First-principles data

crystal	symmetry	case	method	remark	result
O4SnSr2	Cmce	rhodium substitutional on tin, 1/4 substitution	r2SCAN+rVV10	-	substitution energy E_sub 3.31 eV
As5Ga2In4P	Pmm2	neutral arsenic vacancy (site 5 of 5), 24-atom simulation cell, with respect to the elemental phases	PBEsol	-	defect formation enthalpy ΔHf 2.29 eV
Hf2Rh3Ti	P4/mmm	-	PET-MAD-S 1.6 (machine-learned potential)	-	polycrystalline shear modulus in the Voigt-Reuss-Hill approximation 30.41 GPa; isotropic Young's modulus in the Voigt–Reuss–Hill (VRH) scheme 85.89 GPa; stiffness matrix element C11 176.7 GPa; stiffness matrix element C12 148.1 GPa; stiffness matrix element C13 151.0 GPa; stiffness matrix element C33 229.3 GPa
Mg3Pd2RuSn3	P-62m	germanium substitutional on tin, 1/9 substitution	r2SCAN+rVV10	doubtful: it includes the strain energy of another functional's geometry	substitution energy E_sub 0.08 eV